Calculated properties

Experimentally, Se (hexagonal, P3121) has a band gap of 1.74 eV (300 K, direct). According to optB86b-vdW, elemental selenium in C2/m has a calculated energy gap of 0.00 eV.

In the lab, BN (P63/mmc) shows a band gap of 6.4 eV (hexagonal, approximate). According to GW (G0W0 from PBEsol), h-boron nitride has a calculated energy gap of 5.09 eV.